Formula; Space group; Case; Theory; Remark; Result
the reaction Ir(acac)(CO)2(g) + 27/4 O2(g) → Ir(s) + 7 CO2(g) + 7/2 H2O(g); -; acac: acetylacetonate; RPBE//rev-vdW-DF2; this method missed its lab check, putting depositions too far uphill; "electronic reaction energy -28.11 eV; reaction free energy with each gas at 1 bar (200 °C) -29.51 eV; reaction free energy with each gas at 1 bar (300 °C) -29.83 eV; reaction free energy with each gas at 1 bar (400 °C) -30.14 eV"
BN; F-43m; Na on B's site, charge +1, 3 unpaired electrons; r²SCAN + T-matrix; "not checked against measurements; the defect's scattering is probably a little low; a charged defect's resonance can depend on the cell's size; leaves out scattering by the defect's spin or reorientation"; lowest resonant phonon-scattering frequency (sharp or broad, from the scattering phase shifts) 5.2 THz
Rh(EtCp)(CO)2 adsorbed on Rh(111) precovered with 7.6 O per nm²; -; surface cell area 1.57 nm²; RPBE//rev-vdW-DF2; "the same calculation in rev-vdW-DF2 missed its lab check on clean surfaces; the layer rearranges into a higher form than its reference, and a lower one may exist; the layer has a lower arrangement that the search missed; the search may have missed a lower arrangement of the layer"; adsorption energy (negative if bound) -0.31 eV
alpha-cristobalite SiO2 (101) surface carrying 4.9 × 10¹⁴ single silanols/cm²; -; "band of the bend of OH bonded to Hf and Si (the lower in wavenumber of 2 such; one mode per cell) at the reacting site before the step Hf-O-H* + TiCl4 → Hf-O-TiCl3* + HCl (earlier: HfCl4 binds at O-H and loses Cl as HCl, then H2O replaces the grafted group's Cl with OH, releasing HCl (three times)), cell area 1.6 nm²"; r²SCAN+rVV10; less sure, as it couples to atoms that were held; share of the named motion in the band 62 %
zinc and germanium co-doped GaN, hexagonal BN-like polymorph with planarity enforced, 25% and 25% of cation sites respectively; -; no applied stress, one SQS realization with cell contents Ga24Zn12Ge12N48; r²SCAN+rVV10; not checked against measurements; "lattice constant a 3.306 Å; lattice constant c 4.706 Å"
tungstenite (WS2); No. 194; H_i–Mo_W, 2H polytype, at the measured lattice, charge 0, Cs symmetry, local vibrational mode: the highest of 4, mainly a stretch of S-H; DFT (PBEsol); rough, as the stretch pulls hard on its neighbours; harmonic wavenumber 1715 cm-1
the reaction (CH3)2NNH2* → N(CH3)2* + NH2* on Mo(110) precovered with 1.1 PhMe per nm²; -; 1.75 nm² cell; optB88-vdW//rev-vdW-DF2; "the same calculation in rev-vdW-DF2 missed its lab check on clean surfaces' barriers; any barrier to entering the layer is left out"; energy of the transition state relative to the gas-phase reactant -1.31 eV
the gas-phase dissociative ionization e⁻ + TaF4(NiPr2) → TaF4 + NiPr2⁺ (rearranged) + 2 e⁻; -; -; ωB97M-V//ωB97X-D3(BJ); not checked against measurements; thermochemical threshold energy at 0 K 8.37 eV
Ru(0001) with a quarter monolayer of atomic oxygen adsorbed at hcp hollows in a (2×2) arrangement; -; intact adsorbed SO2, adsorbed at a surface density of 0.99 × 10¹⁴ per cm²; r²SCAN on r²SCAN+rVV10 geometries; -; work function with the adsorbate 5.93 eV
4H-SiC (P63mc) with Be on 1.56% of the C sites (7.6×10²⁰ cm⁻³); -; periodic array of neutral dopants, site beside 4 Si (quasi-cubic), at the undoped r2SCAN lattice, site symmetry 3m, no spin-orbit coupling; TASK on r²SCAN geometries; "not checked against measurements; another form is close in energy, and other methods may prefer it"; "shift of the conduction band edge on doping (aligned at the host's cores) 0.068 eV; spectral weight kept by the conduction band edge 97 %; share of the conduction band edge on Be 0.7 %; spin splitting of the conduction band edge (minority minus majority) 0.034 eV"
amorphous In-Zn oxide (In:Zn = 2:1); -; "O atom (bonded to 4 In; 3.15 Å from the defect) at interstitial H (charge -1; as H on metal; nearest metals Zn at 1.8 Å, In at 1.9 Å, Zn at 2.3 Å, Zn at 2.9 Å and In at 3.5 Å)"; r2SCAN meta-GGA; "such values missed their lab check; a learned potential made the glass; usually not the lowest form at this charge"; "quadrupole coupling C_Q of ¹⁷O 2.12 MHz; field-gradient asymmetry η 0.01"
Y2O3 (amorphous); -; reaction Y-O + H2 → Y-H + H-O of one molecule with one Y-O bond, at one representative 2.29 Å Y–O bond, attacked Y coordinated by 6 O, leaving O by 4 Y at 99°, 114° and 120° to that bond; rev-vdW-DF2 on r²SCAN+rVV10 geometries; "the same calculation in r2SCAN+rVV10 missed its lab check on reaction energies; a learned potential made the glass; other bonds change too; the search is unsure in glasses with a metal; the molecule splits at another bond first; the attacked bond doesn't fully break"; reaction energy (from the free gas and the empty glass, negative if favourable) 1.12 eV
monoclinic ZrO2; P21/c; Al on Zr's site next to C on O's site, charge 0, spin 1/2, on the O site with 3 Zr at a mean 2.09 Å, about C1 symmetry, nucleus: O with 3 Zr at 2.03 to 2.17 Å, 2.98 Å from the atom with the most spin; r²SCAN on HSE06 geometries; this charge is never the stable one; "quadrupole coupling eQVzz/h of ¹⁷O 0.49 MHz; net spin on the atom (in its Voronoi cell) 0.021 electrons"
ZB GaAs; -; Ir_i center, charge -1, atom: Ga with 1 Ir at 2.38 Å and 4 As at 2.38 to 2.79 Å, 2.4 Å from the defect; r²SCAN ΔSCF; "such values missed their lab check, which had only other elements; one k-point can split like atoms by about 0.3 eV"; "core-level Ga 2p binding-energy shift (relative to the perfect crystal) -0.62 eV; initial-state part of the Ga 2p shift (relative to the perfect crystal) -0.51 eV; final-state (screening) part of the Ga 2p shift (relative to the perfect crystal) -0.11 eV"
alpha-Al2O3; R-3c; Ca on Al's site next to N on O's site, charge -1, spin 1/2, about C1 symmetry, nucleus: Al with 1 N at 1.86 Å and 5 O at 1.87 to 2.01 Å, 1.86 Å from the atom with the most spin; HSE06 hybrid DFT; the isotropic part lacks core polarization; "principal ²⁷Al hyperfine value (smallest in size) -32.7 MHz; principal ²⁷Al hyperfine value (middle in size) -34.8 MHz; principal ²⁷Al hyperfine value (largest in size) -35.3 MHz"
Si vacancy near the heterointerface of Si0.5Ge0.5 coherently grown on Si(001); -; 7.5 Å into the Si from interface 1, Si coordination 4; HISS; "one site in one model; the same calculation in HSE06 missed its lab check"; "effective correlation energy U (charge +1) 0.27 eV; effective correlation energy U (charge 0) 0.42 eV; effective correlation energy U (charge -1) 0.32 eV"
TiN; No. 225; ordered alloy formed by replacing 1 out of every 8 Ti atoms with Al, neutral Ti7AlN8 cell of symmetry Fm-3m, in tension along [100], other stresses relaxed; r2SCAN meta-GGA; -; "distance between the Al-N neighbours that the load stretches most (at 12.5% tensile strain) 2.369 Å; distance between the Al-N neighbours that the load stretches most (at 15% tensile strain) 2.437 Å; distance between the Al-N neighbours that the load stretches most (at 17.5% tensile strain) 2.513 Å; distance between the Al-N neighbours that the load stretches most (at 20% tensile strain) 2.580 Å"
SiH3(NiPr2) on the unpassivated (111) face of bixbyite-phase In2O3; -; molecularly adsorbed at 0.56 per nm²; rev-vdW-DF2//r²SCAN+rVV10; "not checked against measurements; at best metastable, as a reacted form is lower in r2SCAN+rVV10"; adsorption energy (negative if bound) -0.84 eV
a free-standing (001) film of 8 cation layers cut from tetragonal (P42/nmc) Hf0.5Zr0.5O2; -; indexed on a 3.6 × 3.6 × 5.2 Å cell, Hf and Zr in alternate planes, with 2 × (O replaced by 2 F) on each face per 26 Å² cell; r²SCAN+rVV10; "not checked against measurements; it may have no barrier to the lower form; only metastable"; spacing between cation layers 7 and 8 (counted from the face with the higher vacuum level) 2.784 Å
clean C54-TiSi2(001); -; Ga atom (bonded to Si of the surface) of reacted GaCl3 (split into Ga (on Si) and 3 × Cl (on Ti)), adsorbed at a surface density of 0.64 × 10¹⁴ per cm²; r²SCAN+rVV10; "the thin slab distorts; the surface is metastable, as it has a lower form; other products may be lower"; "bond length Ga-Si (to the surface) 2.66 Å; height above the adsorbate-free surface's top heavy atom 2.6 Å"
ring opening of adsorbed cyclo[C(CH)CHCHCHCH] to adsorbed CHCHCHCHCCH on the mixed Hf/N-terminated HfN(100) surface; -; -; r²SCAN+rVV10//rev-vdW-DF2; the same calculation in rev-vdW-DF2 missed its lab check; activation barrier from the adsorbed reactant 1.51 eV
Pt(111) with a quarter monolayer of O adsorbed at fcc hollows in a (2×2) pattern; -; "surface O atom (bonded to H and 2 Pt; 0.5 Å above the adsorbate-free surface's top heavy atom) beside the adsorbed product of the step RuCp2 → C10H9Ru* + H* (RuCp2 dissociates at a C-H bond of a ring), adsorbed at a surface density of 0.94 × 10¹⁴ per cm²"; RPBE ΔSCF on r²SCAN+rVV10 geometries; "its lab check passed, but had no case like this; the program warned about the relaxation's electronic state; the product may have lower forms"; core-level O 1s binding energy (from the Fermi level, calibrated to one measured line) 530.18 eV
a-InGaZnO (In:Ga:Zn = 4:1:1); -; "O atom (bonded to 3 In and 1 Zn; 2.85 Å from the defect) at an O vacancy holding one H (charge -1; as H on metal; the missing O was bonded to 4 In; nearest metals In at 1.9 Å, In at 1.9 Å, In at 2.2 Å, In at 2.7 Å and In at 3.9 Å)"; LAK on r²SCAN geometries; "such values missed their lab check; a learned potential made the glass; it may ionize in a larger cell; metals trap two of the electrons, and in HSE06 such forms are almost never as stable as charge +1"; quadrupole coupling C_Q of ¹⁷O 2.51 MHz
the reaction NH* + O* → OH* + N* on Si-terminated HfSi(210) (axes b < c < a); -; -; rev-vdW-DF2; this method missed its lab check; activation barrier from the separately adsorbed reactants 1.80 eV
baddeleyite-type HfO2; -; Os_Hf center, charge -3, spin 1/2, about C1 symmetry, nucleus: O with 1 Os at 2.01 Å and 3 Hf at 2.07 to 2.22 Å, 2.01 Å from the atom with the most spin; PBEsol on HSE06 geometries; "this charge is never the stable one; the sign means little, as η is near 1"; quadrupole coupling eQVzz/h of ¹⁷O 1.80 MHz
polar orthorhombic (Pca21) ZrO2 with Nd on 6.25% of the cation sites and compensating vacancies on 1.56% of the O sites; -; 0% biaxially strained (111) film, disorder represented by a single Zr30Nd2O63 SQS, concerted polarization flip via Pbcm as the oxygens pass between cations from one side of their plane to the other; HSE06 on r²SCAN+rVV10 geometries; not checked against measurements; switching barrier 154.7 meV per formula unit
reaction Ni(CH2CHCH2)(Cp)* → Ni(Cp)* + CH2CHCH2* on Al/Ni-terminated NiAl(110) precovered with 2.1 CH3CH(CH2)CH3 per nm²; -; surface cell area 0.94 nm²; RPBE//rev-vdW-DF2; "the path may rise further; only an estimate, as no saddle converged"; energy of the transition state relative to the gas-phase reactant 1.87 eV
reaction [Pb(C2H3N3)(H2O)5]²⁺ + C2H3N3 ⇌ [Pb(C2H3N3)2(H2O)3]²⁺ + 2 H2O in aqueous solution; -; ligand, in any protonation state: 1,2,4-triazole; ωB97M-V/SMD//B3LYP-D4 with no outer waters; "this method missed its lab check; the method's mean absolute error on like measurements is 9.3 log units"; "log10 of the binding constant at 25 °C -0.8; standard Gibbs energy of reaction at 25 °C 4.4 kJ/mol"
Co(0001) bearing 1.2 terrace F per nm²; -; etch step *CoF + *F → CoF2(g) (the Co is an adatom, and takes F from the terrace), 0.84 nm² surface cell; r²SCAN+rVV10; "the initial surface has a lower form; the open-shell product is less sure"; zero-point correction to the reaction energy (to the separated products) -0.01 eV
CO2/β-Si3N4(0001) (clean surface); -; molecularly adsorbed at 0.67 per nm²; r²SCAN+rVV10; the surface is metastable, as it has a lower form; "deformation energy of the surface 1.81 eV; deformation energy of the adsorbate 3.38 eV; interaction energy of the deformed adsorbate and surface -8.86 eV; nonlocal dispersion term of the adsorption energy -0.22 eV; zero-point energy change on adsorption 0.09 eV; highest harmonic wavenumber of the adsorbate 1570 cm-1"
otherwise hydrogen-passivated Si0.25Ge0.75(001)-2×1 surface; -; "band of the antisymmetric stretch of H bonded to B and Si (mixed with the symmetric stretch of H bonded to B and Si; one mode per cell) at the reacting site after the step B2H6(g) → BH3* + BH3(g) (at the two atoms of one dimer (bare Si and bare Si)), cell area 2.5 nm²"; rev-vdW-DF2; "not checked against measurements; the product may have lower forms"; infrared intensity (per cell, field normal to the surface) 3.6 km/mol
bare (001)-oriented monoclinic WO3 surface; -; recoil ejection of O from the surface, single recoil event of 8.301 eV, outermost O knocked outward at 0° to the surface normal, 1 O-W bond to the substrate, 1.08 nm² supercell at 0 K; r²SCAN molecular dynamics; -; "magnetic moment within the O's atomic spheres (at 5.83 fs) 0.00 μB; magnetic moment within the O's atomic spheres (at 14.12 fs) 1.06 μB; magnetic moment within the O's atomic spheres (at 26.5 fs) 1.33 μB; magnetic moment within the O's atomic spheres (at 43.75 fs) 1.50 μB"